First-principles data

Within TASK, In-site Cu near the a-HfO2/a-In2O3 interface (3.2 Å into the amorphous In2O3 from interface 1) (remark: one site in one model; the glass itself may hold the carrier; includes a wider rearrangement of the stack; involves a charge at which the stack's own anions bond to each other) is found to have a transition level above valence band of amorphous In2O3 (+3/+2) of 0.03 eV, a transition level above valence band of amorphous In2O3 (+2/+1) of 1.44 eV, a transition level above valence band of amorphous In2O3 (+2/0) of 0.46 eV and a transition level above valence band of amorphous In2O3 (+1/-1) of 0.43 eV.